First-principles data

Within DD-r2SCANH with spin-orbit coupling, chalcopyrite BeSiAs2 in I-42d is found to have a DD-r²SCANH E_g(min. direct) − E_g(fundamental) of 0.02 eV.
Within DD-r2SCANH, ringwoodite (magnesium orthosilicate) is found to have a DD-r²SCANH E_g(min. direct) − E_g(fundamental) of 0.02 eV.
tetragonal ordered Mg₀.₂Zn₀.₈Se in I-4 was studied in DD-r2SCANH with spin-orbit coupling, where its DD-r²SCANH E_g(min. direct) − E_g(fundamental) equals 0.00 eV.
Ag2SO3 in P21/c was studied in DD-r2SCANH with spin-orbit coupling, where its DD-r²SCANH E_g(min. direct) − E_g(fundamental) equals 0.04 eV.
Within DD-r2SCANH with spin-orbit coupling, orthorhombic BaAg₂SiS₄ in I222 is found to have a DD-r²SCANH E_g(min. direct) − E_g(fundamental) of 0.27 eV.
Within DD-r2SCANH with spin-orbit coupling, hexagonal YGaO3 in P63cm is found to have a DD-r²SCANH E_g(min. direct) − E_g(fundamental) of 0.03 eV.
orthorhombic LiMgVO₄ in Cmcm was studied in DD-r2SCANH, where its DD-r²SCANH E_g(min. direct) − E_g(fundamental) equals 0.15 eV.
Within DD-r2SCANH, lithium niobate-type magnesium titanate is found to have a DD-r²SCANH E_g(min. direct) − E_g(fundamental) of 0.20 eV.
Within DD-r2SCANH, monoclinic NdScCl₃ in C2/m (remark: 4f levels left out) is found to have a DD-r²SCANH E_g(min. direct) − E_g(fundamental) of 0.19 eV.
BaBi2Ta2O9 in I4/mmm was studied in DD-r2SCANH with spin-orbit coupling, where its DD-r²SCANH E_g(min. direct) − E_g(fundamental) equals 0.25 eV.
monoclinic BaSrLuBiO₆ in Pc was studied in DD-r2SCANH with spin-orbit coupling, where its DD-r²SCANH E_g(min. direct) − E_g(fundamental) equals 0.27 eV.
Mg2ZnSe2S in Cmc21 was studied in DD-r2SCANH with spin-orbit coupling, where its DD-r²SCANH E_g(min. direct) − E_g(fundamental) equals 0.00 eV.